DFT results

According to r2SCAN, NdZnSbO (P4/nmm) has a ⟨q$_{Bader}$⟩(Nd) of 2.06 e, a ⟨q$_{Bader}$⟩(Zn) of 0.36 e, a ⟨q$_{Bader}$⟩(Sb) of -1.02 e and a ⟨q$_{Bader}$⟩(O) of -1.40 e.
At the r2SCAN level, monoclinic Bi1 Li4 O6 Tl1 (C2) shows a ⟨q$_{Bader}$⟩(Li) of 0.91 e, a ⟨q$_{Bader}$⟩(Tl) of 1.54 e, a ⟨q$_{Bader}$⟩(Bi) of 2.52 e and a ⟨q$_{Bader}$⟩(O) of -1.28 e.
According to r2SCAN, Ca10(AsO4)6(CO3) (P1) has a ⟨q$_{Bader}$⟩(Ca) of 1.65 e, a ⟨q$_{Bader}$⟩(C) of 2.37 e, a ⟨q$_{Bader}$⟩(As) of 2.80 e and a ⟨q$_{Bader}$⟩(O) of -1.32 e.
According to r2SCAN, monoclinic Hg1 O7 P2 Pd1 (C2/c) has a ⟨q$_{Bader}$⟩(Hg) of 1.25 e, a ⟨q$_{Bader}$⟩(Pd) of 1.04 e, a ⟨q$_{Bader}$⟩(P) of 3.86 e and a ⟨q$_{Bader}$⟩(O) of -1.43 e.
At the r2SCAN level, tetragonal Ag1 Al2 La3 (P4/mmm) shows a ⟨q$_{Bader}$⟩(La) of 1.12 e, a ⟨q$_{Bader}$⟩(Ag) of -1.07 e and a ⟨q$_{Bader}$⟩(Al) of -1.15 e.
According to r2SCAN, monoclinic Bi2 Co1 Hf2 Ir1 (Pm) has a ⟨q$_{Bader}$⟩(Hf) of 1.62 e, a ⟨q$_{Bader}$⟩(Co) of -0.97 e, a ⟨q$_{Bader}$⟩(Ir) of -1.74 e and a ⟨q$_{Bader}$⟩(Bi) of -0.26 e.
According to r2SCAN, tetragonal Ba1 Cu4 Ga4 (I4/m) has a ⟨q$_{Bader}$⟩(Ba) of 1.30 e, a ⟨q$_{Bader}$⟩(Cu) of -0.35 e and a ⟨q$_{Bader}$⟩(Ga) of 0.03 e.
At the r2SCAN level, orthorhombic Ca1 Ir1 Rh1 (Imma) shows a ⟨q$_{Bader}$⟩(Ca) of 1.36 e, a ⟨q$_{Bader}$⟩(Rh) of -0.56 e and a ⟨q$_{Bader}$⟩(Ir) of -0.80 e.
At the r2SCAN+rVV10 level, triclinic C$_{7}$H$_{10}$OS$_{4}$Si (P$\bar{1}$) shows a ⟨q$_{Bader}$⟩(H) of 0.05 e, a ⟨q$_{Bader}$⟩(Si) of 2.93 e, a ⟨q$_{Bader}$⟩(C) of -0.42 e, a ⟨q$_{Bader}$⟩(O) of -1.19 e and a ⟨q$_{Bader}$⟩(S) of 0.19 e.
At the r2SCAN level, EuIn (P4/mmm) shows a ⟨q$_{Bader}$⟩(Eu) of 1.16 e and a ⟨q$_{Bader}$⟩(In) of -1.16 e.
According to r2SCAN, SrPd2Sn (R-3m) has a ⟨q$_{Bader}$⟩(Sr) of 1.43 e, a ⟨q$_{Bader}$⟩(Pd) of -0.78 e and a ⟨q$_{Bader}$⟩(Sn) of 0.13 e.
At the r2SCAN+U level, monoclinic Ca2 Fe1 Ir1 O6 (C2/m) shows a ⟨q$_{Bader}$⟩(Ca) of 1.62 e, a ⟨q$_{Bader}$⟩(Fe) of 1.91 e, a ⟨q$_{Bader}$⟩(Ir) of 2.04 e and a ⟨q$_{Bader}$⟩(O) of -1.20 e.